First-principles data

Ni6PbTi (P4/mmm, tetragonal) was studied in GGA-PBEsol, where its ΔE_f equals -0.20 eV/atom. Within HSE, Co2HgRhSc4 (R-3m, rhombohedral) (remark: doubtful) is found to have a ΔE_f of -0.70 eV/atom. Within MS-B86bl, Ta4Nb4Mo (I4/mmm) (remark: doubtful: it includes the strain energy of another functional's geometry) is found to have a ΔE_f of -0.05 eV/atom. Within AM05, AgRh5 (Cmmm, orthorhombic) (remark: doubtful: it includes the strain energy of another functional's geometry) is found to have a ΔE_f of 0.20 eV/atom. Ga2AlP2As (I4/mmm) was studied in GGA-PBEsol, where its ΔE_f equals -0.12 eV/atom. Within r²SCAN, CoNiO3 (R-3, rhombohedral) is found to have a ΔE_f of -1.23 eV/atom. Within RPA@r2SCAN, IrRhGe4 (P4/mmm) is found to have a ΔE_f of -0.18 eV/atom. C3NZr6 (C2, monoclinic) was studied in r²SCAN, where its ΔE_f equals -1.08 eV/atom.